NbRu3 (P63/mmc); HSE06; E_f -0.20 eV per atom
Ta2V2CN (P-3m1); r2SCAN; bulk resistivity at room temperature 24.0 μΩ-cm